Within OFR2, Rb2NiF5 [P4/mmm] (no spin) (remark: doubtful: it includes the strain energy of another functional's geometry) is found to have a relative energy E$_{rel}$ (FM-initialized state taken as zero) of -7.14 meV per Ni atom.
Within DFT (PBEsol), PtZn$_{3}$ [I4/mmm, No. 139] is found to have an elastic tensor component C$_{13}$ of 112.9 GPa, an elastic tensor component C$_{33}$ of 225.0 GPa, an elastic tensor component C$_{44}$ of 77.89 GPa and a Poisson's ratio (Voigt–Reuss–Hill average) of 0.332.
Mn2SbN [P-6m2] was studied in DFT (r2SCAN) (remark: not the ground state), where its average DOS within approximately ±0.2 eV of the Fermi level equals 0.692 states/eV per atom, its average Fermi velocity equals 3.513 10⁵ m/s, its spin polarisation in the vicinity of the Fermi level equals 0.32 % and its maximum local spin moment equals 3.719 Bohr magnetons.
Within rVV10, C$_{2}$Cl$_{16}$Si$_{6}$ [P-1, No. 2] (at 4.5 GPa) is found to have a wavenumber of the lowest-lying optical phonon at the Brillouin zone centre (negative if imaginary) of 40.08 1/cm.
Within hybrid DFT (HSE06), Sr$_{8}$RuRhO$_{12}$ [R-3, No. 148] is found to have a calculated band gap of 1.69 eV.
BaSCl [C2/m, No. 12] was studied in hybrid DFT (HSE06), where its average nearest-neighbor distance at the 4-coordinate Cl site equals 3.092 Å.
RhRu$_{5}$ [Cmmm, No. 65] was studied in DFT (PBEsol), where its mean atomic volume equals 13.4 Å³ per atom.
V$_{2}$CrGaO$_{6}$ [R3, No. 146] was studied in mBEEF, where its average DOS within approximately ±0.2 eV of the Fermi level equals 0.214 states/eV per atom, its spin polarisation in the vicinity of the Fermi level equals 100 % and its maximum local spin moment equals 2.727 Bohr magnetons.
Rh$_{8}$Cu [I4/mmm, No. 139] was studied in MS-B86bl, where its average DOS within approximately ±0.2 eV of the Fermi level equals 1.611 states/eV per atom.
NiTiSb2O8 [Cmmm] was studied in DFT (PBEsol), where its maximum local spin moment equals 1.553 Bohr magnetons.
Within DFT (PBEsol), Y2CoPt [P4/mmm] is found to have an elastic tensor component C$_{12}$ of 57.19 GPa, an elastic tensor component C$_{13}$ of 86.89 GPa, an elastic tensor component C$_{33}$ of 173.9 GPa, an elastic tensor component C$_{44}$ of 39.84 GPa, a maximum local spin moment of 0.736 Bohr magnetons and a Poisson's ratio (Voigt–Reuss–Hill average) of 0.326.
Within GW (G0W0@PBE), hcp Ru [P63/mmc] is found to have an average DOS within approximately ±0.2 eV of the Fermi level of 0.754 states/eV per atom.
Within BEEF-vdW, IrPtCo3Al5 [P4mm] is found to have a mean atomic volume of 12.8 Å³ per atom.
Within WC, Rh2SiAs [Pmc21] is found to have a calculated band gap of 0.00 eV.
Within DFT (PBEsol), Si$_{2}$Ge [P6$_{3}$/mmc, No. 194] is found to have a calculated band gap of 0.00 eV.
Within AM05, La$_{2}$Ru$_{2}$CPb$_{2}$ [C2/m, No. 12] (at 1 GPa) is found to have an average DOS within approximately ±0.2 eV of the Fermi level of 0.588 states/eV per atom.
Within WC, L10 TiIr (uniaxial strain ∥ [001]: -2.4%) (remark: doubtful) is found to have an elastic strain energy of 6.354 meV/atom.
Within DFT (r2SCAN), CoIr2In3 [P-3m1] (on the lattice of CoNi2In3) (remark: doubtful) is found to have an orbital magnetic moment of the most magnetic element of 0.036 Bohr magnetons.
FePt$_{2}$Ni [P2/m, No. 10] was studied in SCAN+rVV10, where its E$_{form}$ equals -0.28 eV per atom.
La2Cu2O5 [Pbam] (-2.4% biaxial strain in the (001) plane) was studied in HSE12s+SOC, where its calculated band gap equals 0.00 eV.
Rb$_{2}$LaBiS$_{4}$ [P2/m, No. 10] (at 1 GPa) was studied in hybrid DFT (HSE06), where its CBM effective mass equals 0.39 m0.
Within PET-OMat-S (machine-learned potential), In$_{2}$Ga$_{3}$As$_{4}$Sb [R3m, No. 160] is found to have a mean atomic volume of 27.4 Å³ per atom.
Within hybrid DFT (HSE06), Y$_{3}$ScO$_{6}$ [R3, No. 146] is found to have a calculated band gap of 6.21 eV.
InSbCl$_{6}$ [C2/m, No. 12] was studied in PET-MAD-S 1.6 (machine-learned potential), where its wavenumber of the lowest-lying optical phonon at the Brillouin zone centre (negative if imaginary) equals -58.04 1/cm.
In$_{2}$PAs [P4/mmm, No. 123] was studied in hybrid DFT (HSE06) (remark: doubtful: it includes the strain energy of another functional's geometry), where its E$_{form}$ equals -0.04 eV per atom.
Within M08-SO, C5RuSe5 [C2/c] is found to have a calculated E$_{g}$^dir of 4.087 eV.
TiTa$_{3}$Co$_{7}$Cu [P3m1, No. 156] was studied in DFT (PBEsol), where its a-axis length equals 4.721 Å, its c-axis lattice parameter equals 7.589 Å, its density equals 12.09 g/cc and its average nearest-neighbor distance ⟨d$_{NN}$⟩ equals 2.462 Å.
Within RPA@r²SCAN, MgRhCuZn [Pmmm] is found to have an E$_{form}$ of -0.34 eV per atom.
Within rSCAN, PdSn [Pnma, No. 62] (uniaxial strain ∥ [100]: +1.5%) is found to have an average DOS within approximately ±0.2 eV of the Fermi level of 0.232 states/eV per atom.
Co$_{4}$PdMn [Cm, No. 8] was studied in DFT (r2SCAN), where its net magnetic moment μ equals 1.81 μB/atom.
CuS$_{2}$O$_{7}$ [P-1, No. 2] was studied in PBEsol+SOC, where its maximum local spin moment equals 0.664 Bohr magnetons and its maximum on-site orbital magnetic moment (absolute value) equals 0.085 Bohr magnetons.
Within MACE-MPA-0 (machine-learned potential), Co2CuPtIr2Si6 [Pm] is found to have a wavenumber of the lowest-lying optical phonon at the Brillouin zone centre (negative if imaginary) of 49.51 1/cm.